First-principles data

| Crystal | Case | Theory | Remark | Result |
|---|---|---|---|---|
| gaseous RuH2Cl⁺ | quintet, rearranged, cation of: chlorodihydridoruthenium | ωB97X-D3(BJ) | a ground state's spin is unsure | shortest Ru-H distance 2.067 Å; Ru-Cl distance 2.144 Å |
| gaseous RuH2(PF3)3⁺ | doublet, rearranged, cation of: dihydridotris(trifluorophosphine)ruthenium | ωB97X-D3(BJ) | - | shortest Ru-H distance 1.827 Å; shortest Ru-P distance 2.222 Å |
| gaseous RuH2F⁺ | quintet, rearranged, cation of: fluorodihydridoruthenium | ωB97X-D3(BJ) | - | shortest Ru-H distance 2.101 Å; Ru-F distance 1.811 Å |